{"compound": "ordered MgGeAs0.5P1.5", "space_group": "C2, no. 5", "method": "SevenNet-0 (machine-learned potential)", "transverse wave speed c_T in a polycrystalline solid [km s⁻¹]": 2.440, "Debye temperature from elastic constants [K]": 286.2}
{"compound": "(11-20)-oriented ordered In0.5Al0.5P0.5Sb0.5 surface", "space_group": "R3m, no. 160", "system": "t_film = 10.5 Å", "method": "DFT-PBEsol", "average nearest-neighbour interatomic distance [Å]": 2.505, "film thickness measured between the outermost atomic centers [Å]": 9.620, "minimum distance between any two atoms [Å]": 2.364}
{"compound": "VMoN2", "space_group": "P-6m2", "system": "(11-20) surface, 4.2 Å film", "method": "DFT (LDA)", "work function [eV]": 4.42}
{"compound": "spinel cadmium dichromium tetraoxide", "space_group": "Fd-3m, no. 227", "system": "In replacing Cd, 1 in every 4 substituted", "method": "SCAN", "remark": "doubtful: the moment doesn't fit the electron count, so bands are partly filled on this k-mesh", "total magnetic moment per cell [μ_B]": 24.71, "maximum spin magnetic moment on a single atom [μ_B]": 2.933}
{"compound": "VTaNbC3", "space_group": "P3m1, no. 156", "system": "Zr replacing Nb, 1 in every 4 substituted", "method": "DFT-r2SCAN", "remark": "doubtful: the cells may differ in a second way, such as a distortion that only some of them made, so their differences needn't come from the stated change", "density of states N(E) averaged over approximately E_F ± 0.4 eV [states/eV per atom]": 0.348}
{"compound": "SiCO4", "space_group": "C2221", "method": "DFT-r2SCAN", "remark": "doubtful: it includes the strain energy of another functional's geometry", "E_form [eV/atom]": -1.97}
{"compound": "chalcopyrite AgGaSe2", "space_group": "I-42d", "method": "DFT-PBEsol", "theoretical density [g/cc]": 5.733, "average nearest-neighbour interatomic distance [Å]": 2.470, "cell parameter a [Å]": 5.917, "c-axis lattice parameter [Å]": 11.11, "mean bond length at the Se site for 4-fold coordination [Å]": 2.513, "observed": "density 5.741 g/cm³ (tetragonal, single crystal), a = 5.985, c = 10.9 Å (chalcopyrite, 298 K)"}
{"compound": "In2AlAsSb2", "space_group": "P3m1", "system": "neutral H interstitial, under +2% of biaxial strain in the (0001) plane (on the ordered crystal's own axes), 24-atom cell, from the pure elements", "method": "PET-OMat-S (machine-learned potential)", "E_f [eV]": 0.84}
{"compound": "TaSiC2", "space_group": "P3m1", "method": "DFT-PBEsol", "cell parameter a [Å]": 3.195, "c-axis lattice parameter [Å]": 5.516, "theoretical density [g/cc]": 7.935, "average nearest-neighbour interatomic distance [Å]": 1.956, "minimum distance between any two atoms [Å]": 1.921}
{"compound": "WMoCuAl5", "space_group": "P4/mmm, no. 123", "method": "DFT-PBE", "density of states N(E) averaged over approximately E_F ± 0.4 eV [states/eV per atom]": 0.160}
{"compound": "AgCuIn2Te4", "space_group": "I-4, no. 82", "system": "Ti replacing In (site 1 of 2), 1 in every 8 substituted", "method": "rev-vdW-DF2+U", "total magnetic moment per cell [μ_B]": 0.924, "maximum spin magnetic moment on a single atom [μ_B]": 0.744}
{"compound": "Mg2Sn2As3", "space_group": "R3m", "system": "(11-20) surface, 10.1 Å film", "method": "DFT-r2SCAN", "work function [eV]": 4.24}
{"compound": "(10-10)-oriented hexagonal antiperovskite Ba3NBi surface", "system": "t_film = 6.7 Å", "method": "AM05", "electron affinity [eV]": 1.60}
{"compound": "Si3P4", "space_group": "I-43d, no. 220", "system": "neutral Si-site vacancy, 28-atom supercell, Si-rich conditions", "method": "PBE+D3", "remark": "doubtful: it includes the strain energy of another functional's geometry", "E_f [eV]": 0.88}
{"compound": "Hf2Zr2SiN3", "space_group": "C2/m, no. 12", "method": "DFT-PBEsol", "remark": "doubtful: the cells may differ in a second way, such as a distortion that only some of them made, so their differences needn't come from the stated change", "density of states N(E) averaged over approximately E_F ± 0.4 eV [states/eV per atom]": 0.413}
{"compound": "TiMoSe2Te2", "space_group": "P3m1", "system": "As substituting for Te (next to 3 Ti), 1 in 8", "method": "rev-vdW-DF2", "cell parameter a [Å]": 3.466, "c-axis lattice parameter [Å]": 13.33, "mean distance between the dopant and its 3 nearest neighbours [Å]": 2.641, "lattice volume change on a per-atom basis [%]": -1.960}
{"compound": "Cs2MnHgF6", "space_group": "Fm-3m", "method": "DFT-PBEsol", "remark": "doubtful", "bulk modulus K [GPa]": 19}
{"compound": "C14 SrMg2", "system": "Zr replacing Sr, 25% Zr-doped", "method": "DFT-PBEsol", "density of states N(E) averaged over approximately E_F ± 0.4 eV [states/eV per atom]": 0.930}
{"compound": "tetragonal tungsten silicide", "space_group": "I4/mmm, no. 139", "system": "Ga replacing Si, 25% Ga-doped", "method": "DFT-r2SCAN", "density of states N(E) averaged over approximately E_F ± 0.4 eV [states/eV per atom]": 0.278}
{"compound": "YAlO3 (yttrium monoaluminate)", "system": "thin (11-20)-oriented layer, ~11 Å thick, indexed on the ordered crystal's axes", "method": "DFT-PBE", "electron affinity [eV]": 2.46}
{"compound": "(110)-oriented chalcopyrite zinc tin diarsenide surface", "space_group": "I-42d, no. 122", "system": "t_film = 8.3 Å", "method": "rSCAN", "electron affinity [eV]": 4.51}
{"compound": "YInGeSiO7", "space_group": "P1, no. 1", "method": "DFT-PBE", "remark": "doubtful", "hole conductivity effective mass (directional harmonic mean) [m0]": 2.026}
{"compound": "(110)-oriented Mo2Pt3Pd surface", "space_group": "Pmm2, no. 25", "system": "t_film = 6.7 Å", "method": "PET-OMat-S (machine-learned potential)", "surface energy [J m-2]": 1.94}
{"compound": "(101)-oriented C16 Zr2Fe surface", "system": "t_film = 8.3 Å", "method": "DFT-r2SCAN", "density of states N(E) averaged over approximately E_F ± 0.2 eV [states/eV per atom]": 1.136}